r2SCAN gives interstitial H in amorphous InGaZnO4 of low density (4.75 g/cm³) (168-atom sample no. 2) (remark: a learned potential made the glass; not checked against measurements; the RPA puts such levels lower in energy) an E_CBM − ε(+1/-1) for the lowest-energy site at each q (hydride only at q = -1) of -0.76 eV and a +1/-1 transition level depth below the conduction band edge, from the global-minimum site of each charge state of -0.34 eV.